{"compound": "Br2K5O", "space_group": "P2_1/m", "method": "r2SCAN+rVV10", "shortest K–O bond length [Å]": 2.53, "shortest K–Br bond length [Å]": 3.21}
{"compound": "Au2MnZn5", "space_group": "I4/mmm", "method": "DFT (r2SCAN)", "Vzz(Au) [×10²¹ V/m²]": 6.48, "η of the EFG at Au": 0.00}